DFT results

## Au1 Cu5 (P-62m), (10-10) face, 15.6 Å film
hybrid DFT (HSE06) results
remark: doubtful
D(E) averaged from about 0.2 eV below to about 0.2 eV above EF: 0.235 states/eV per atom

## Sb5 Sc6 Se1 (C2/m), (010) face, 18.3 Å film
r²SCAN+D3(BJ)-ATM results
D(E) averaged from about 0.2 eV below to about 0.2 eV above EF: 0.349 states/eV per atom

## Ru1 Ta5, (010)-cut slab, about 14 Å thick ({110} on the underlying cubic axes)
MS-B86bl results
D(E) averaged from about 0.2 eV below to about 0.2 eV above EF: 0.849 states/eV per atom

## Mg1 Tl1 Y1, (10-10)-cut slab, about 13 Å thick, with Au for the outermost Tl
DFT-PBEsol results
D(E) averaged from about 0.2 eV below to about 0.2 eV above EF: 0.482 states/eV per atom

## Mo1 V1 (Fd-3m), (110) face, 8.6 Å film
hybrid DFT (HSE06) results
remark: doubtful
D(E) averaged from about 0.2 eV below to about 0.2 eV above EF: 0.781 states/eV per atom

## Br2 I4 Rb2 Tc1 (C2/m)
TASK results
D(E) averaged from about 0.2 eV below to about 0.2 eV above EF: 1.424 states/eV per atom

## As1 Ba2 Ga1 Pd6 (R-3m), (11-20) face, 9.9 Å film
DFT-PBEsol results
D(E) averaged from about 0.2 eV below to about 0.2 eV above EF: 0.585 states/eV per atom

## Zr3S (Cmcm), (010) surface, 15.0 Å film
hybrid DFT (HSE06) results
D(E) averaged from about 0.2 eV below to about 0.2 eV above EF: 0.727 states/eV per atom

## Hf2 Ta3 (C2/m), (001) face, 14.5 Å film
hybrid DFT (HSE06) results
D(E) averaged from about 0.2 eV below to about 0.2 eV above EF: 0.852 states/eV per atom

## Mo2 Nb1 (I4/mmm)
DFT (LDA) results
D(E) averaged from about 0.2 eV below to about 0.2 eV above EF: 0.487 states/eV per atom
average Fermi velocity: 7.613 10⁵ m/s

## Au1 Cu1 Pd6 Sn4 (P-3m1), (10-10) face, 3.9 Å film
HSEsol results
D(E) averaged from about 0.2 eV below to about 0.2 eV above EF: 0.392 states/eV per atom

## MoCu (P4/mmm), (110) surface, 9.1 Å film
DFT (LDA) results
D(E) averaged from about 0.2 eV below to about 0.2 eV above EF: 1.165 states/eV per atom

## C1 Ga1 Hf1 Ta1 (P-3m1), (10-10) face, 13.7 Å film
hybrid DFT (HSE06) results
D(E) averaged from about 0.2 eV below to about 0.2 eV above EF: 0.314 states/eV per atom

## In1 Ir4 Y5 (P4/mmm)
DFT-PBEsol results
remark: doubtful
D(E) averaged from about 0.2 eV below to about 0.2 eV above EF: 0.482 states/eV per atom

## Au1 Ir1 Sr4 (P4/mmm), (101) face, 16.9 Å film
hybrid DFT (HSE06) results
D(E) averaged from about 0.2 eV below to about 0.2 eV above EF: 0.318 states/eV per atom

## L12 NbIr3
DFT-PBEsol results
D(E) averaged from about 0.2 eV below to about 0.2 eV above EF: 0.391 states/eV per atom
average Fermi velocity: 6.101 10⁵ m/s

## C1 Nb1 Ti2, (100)-cut slab, about 10 Å thick (on the ordered crystal's own axes), with Al for the outermost Ti
DFT (r2SCAN) results
D(E) averaged from about 0.2 eV below to about 0.2 eV above EF: 0.654 states/eV per atom

## Co1 Ga4 Ru2 Sc1 (R-3m)
HSEsol results
D(E) averaged from about 0.2 eV below to about 0.2 eV above EF: 0.235 states/eV per atom

## In1 Mg1 Pt1 (F-43m)
DFT-PBEsol results
D(E) averaged from about 0.2 eV below to about 0.2 eV above EF: 0.446 states/eV per atom
average Fermi velocity: 8.919 10⁵ m/s
modulus of rigidity (Hill average): 23.95 GPa
Hill Young's modulus EH: 66.15 GPa
C11: 127.1 GPa
C12: 75.42 GPa

## Ag1 In4 Rh5 (P4/mmm)
HSE12s results
D(E) averaged from about 0.2 eV below to about 0.2 eV above EF: 0.253 states/eV per atom

## ScGa (Cmcm), (100) surface, 7.9 Å film
DFT (LDA) results
D(E) averaged from about 0.2 eV below to about 0.2 eV above EF: 1.104 states/eV per atom

## Au1 Bi2 Sb1 (R-3m)
DFT (LDA) results
D(E) averaged from about 0.2 eV below to about 0.2 eV above EF: 0.473 states/eV per atom
average Fermi velocity: 11.78 10⁵ m/s

## Ba2Au5Ga (I4mm), (100) surface, 9.8 Å film
HSE12 results
D(E) averaged from about 0.2 eV below to about 0.2 eV above EF: 0.257 states/eV per atom

## Co4 Fe3, (001)-cut slab, about 10 Å thick ({100} on the underlying cubic axes), with Ni for the outermost Co
DFT-PBEsol results
D(E) averaged from about 0.2 eV below to about 0.2 eV above EF: 1.058 states/eV per atom
spin polarization ratio near the Fermi energy: -73.15 %
maximum site-projected spin moment: 2.692 Bohr magnetons

## 4Hb-TaS2 (P6_3/mmc), 2D sheet, 1 layer
DFT (r2SCAN) results
D(E) averaged from about 0.2 eV below to about 0.2 eV above EF: 0.511 states/eV per atom

## Ti2Ni (I4/mcm), (100) surface, 11.9 Å film
hybrid DFT (HSE06) results
D(E) averaged from about 0.2 eV below to about 0.2 eV above EF: 0.990 states/eV per atom

## Ni3 Se4 Te2 (C2/m), (010) face, 5.5 Å film
DFT (r2SCAN) results
D(E) averaged from about 0.2 eV below to about 0.2 eV above EF: 0.605 states/eV per atom

## Au1 Ba2 Cu1 (Amm2), (110) face, 9.7 Å film
r²SCAN+D3(BJ)-ATM results
D(E) averaged from about 0.2 eV below to about 0.2 eV above EF: 0.747 states/eV per atom

## La3W2N6 (I4/mmm), (101) surface, 7.8 Å film
r²SCAN+SOC results
D(E) averaged from about 0.2 eV below to about 0.2 eV above EF: 0.263 states/eV per atom

## Co1 S4 Zr2 (Cm)
DFT (r2SCAN) results
D(E) averaged from about 0.2 eV below to about 0.2 eV above EF: 0.242 states/eV per atom
spin polarization ratio near the Fermi energy: -88.85 %
maximum site-projected spin moment: 1.293 Bohr magnetons

## Ag3 In1 Zn3 (P6_3/m), (0001) face, 11.6 Å film
hybrid DFT (HSE06) results
D(E) averaged from about 0.2 eV below to about 0.2 eV above EF: 0.232 states/eV per atom

## Ca5Mg4Al (P4/mmm)
DFT (r2SCAN) results
D(E) averaged from about 0.2 eV below to about 0.2 eV above EF: 0.724 states/eV per atom